{"formula": "cubic VW", "sg": "#221", "case": "neutral W vacancy (Vac_W), W-rich case, periodic cell with 32 atoms", "xc": "vdW-DF3-opt2", "remark": "doubtful: it includes the strain energy of another functional's geometry", "formation energy [eV]": 3.82}
{"formula": "HgZn2S3", "case": "(11-20) thin film, roughly 8 angstroms thick, using the ordered phase's crystallographic axes", "xc": "HSE06", "computed band gap [eV]": 2.69}
{"formula": "monoclinic ZnCd5Se3TeS2", "sg": "#6", "xc": "Stillinger-Weber (force field)", "shear modulus (Hill average) [GPa]": 31.38, "Young's modulus (Hill average) [GPa]": 79.55, "highest zone-centre vibration of the computed cell [cm⁻¹]": 398.5, "energy of mixing from ZnCd5Se3Te3 and ZnCd5Se3S3 in the Pm structure [meV/atom]": 14.77, "Poisson's ratio (Hill average)": 0.267, "longitudinal speed of sound in a polycrystal [km/s]": 4.254}
{"formula": "trigonal KScSe2(11-20) surface", "sg": "#164", "case": "13.7 Å thick layer", "xc": "N12-SX", "computed band gap [eV]": 2.42}
{"formula": "NaSe2", "sg": "I-42d", "case": "Te substituting for Se (4-fold site), 1 in 32", "xc": "r2SCAN", "substitution energy [eV]": 0.30}
{"formula": "chalcopyrite CuGaTe2", "case": "Sn at the Te position (SnTe), 1 in every 16 substituted", "xc": "HSE06", "computed widest gap near the Fermi level [eV]": 0.532, "computed gap between filled and empty levels [eV]": 0.000, "expt.": "undoped CuGaTe2 (chalcopyrite, I-42d): band gap 1.23 eV"}
{"formula": "Ta6WMo5", "sg": "Immm", "xc": "PET-OMAD-S (machine-learned potential)", "remark": "without LO-TO splitting", "highest zone-center phonon frequency [cm-1]": 226}
{"formula": "hexagonal La3MnGaS7", "sg": "#173", "xc": "MACE-MPA-0 (machine-learned potential)", "remark": "not the ground state", "elastic constant C44 [GPa]": 31.97, "Poisson's ratio (Hill average)": 0.282, "longitudinal speed of sound in a polycrystal [km/s]": 4.258, "transverse speed of sound in a polycrystal [km/s]": 2.347, "elastic Debye temperature [K]": 272.7}
{"formula": "Fr3TeSe", "sg": "P3", "case": "neutral Se-on-Te antisite (site 1 of 2), 30-atom cell", "xc": "PBEsol", "computed widest gap near the Fermi level [eV]": 0.930, "computed gap between filled and empty levels [eV]": 0.930}
{"formula": "rhombohedral Hf2GaN", "sg": "#166", "xc": "PET-MAD-S 1.6 (machine-learned potential)", "remark": "without LO-TO splitting", "highest zone-center phonon frequency [cm-1]": 530}
{"formula": "monoclinic Al7P4As3", "sg": "#8", "xc": "r2SCAN", "computed widest gap near the Fermi level [eV]": 1.777, "computed gap between filled and empty levels [eV]": 1.777}
{"formula": "rhombohedral MgNi2Cu3", "sg": "#166", "xc": "HSEsol", "density of states within about 0.4 eV of the Fermi level [states/eV per atom]": 0.422}
{"formula": "Mg3HfIn4", "sg": "C2/m", "case": "Zn substituting for In, 1 in 16", "xc": "r2SCAN", "density of states within about 0.4 eV of the Fermi level [states/eV per atom]": 0.420}
{"formula": "orthorhombic Ba2AgO3", "sg": "#71", "case": "N at the O position (NO) (next to 2 Ag), 1 in every 15 substituted", "xc": "r2SCAN", "substitution energy [eV]": 4.30}
{"formula": "monoclinic HfVO4(001) surface", "sg": "#14", "case": "14.6 Å thick layer", "xc": "r2SCAN", "electron affinity [eV]": 4.75}
{"formula": "CuAl2-type Ta2Ni(100) surface", "case": "9.2 Å thick layer", "xc": "HSE06", "density of states within about 0.2 eV of the Fermi level [states/eV per atom]": 0.735}